DFT results

The Co solute atom at the (111) surface of Ir (Fm-3m, No. 225) (unreconstructed, with the B step (close-packed, with a triangular microfacet), on the vicinal (332) surface with terraces 12.5 Å wide, one Co per 8.1 Å of step, with Co as an adatom on the terrace, in an hcp hollow) was studied in r2SCAN+rVV10 on rescaled PBEsol geometries, where its local magnetic moment on Co equals 2.2 Bohr magnetons.